{"compound": "α-cristobalite SiO₂(101) surface with 4.9 single silanol groups per nm²", "system": "O atom (bonded to C and Sn; accepting an H bond from O; one of 4 alike) of intact adsorbed Sn(OMe)4, coverage 0.61 × 10¹⁴ cm⁻²", "method": "HSE06 ΔSCF on r2SCAN+rVV10 geometries", "remark": "not checked against measurements", "core-level O 1s binding-energy shift (relative to O bonded to C and Sn in gaseous Sn(OMe)4) [eV]": -0.49}